inward O diffusion at Ir(100), oxygen coverage 1.7 nm⁻², from the most favorable site on the surface to the most favorable one at most 2.15 Å beneath it by rev-vdW-DF2 + harmonic transition-state theory (remark: this method missed its lab check; the real surface reconstructs, unlike this one) → common logarithm of the first-order rate constant (s⁻¹) at 200 °C -23.8, common logarithm of the first-order rate constant (s⁻¹) at 300 °C -17.4, common logarithm of the first-order rate constant (s⁻¹) at 400 °C -13.0
outward N diffusion at stepped Ru(10-15), 5 N adatoms per cell (4.9 nm⁻²), the most weakly bound one resurfacing from its preferred site at most 2.15 Å deep to its preferred surface site while the rest remain adsorbed by RPBE + harmonic transition-state theory on rescaled rev-vdW-DF2 geometries and vibrations (remark: not checked against measurements; a lower route may have been missed) → common logarithm of the first-order rate constant (s⁻¹) at 200 °C 9.0, common logarithm of the first-order rate constant (s⁻¹) at 300 °C 9.7, common logarithm of the first-order rate constant (s⁻¹) at 400 °C 10.2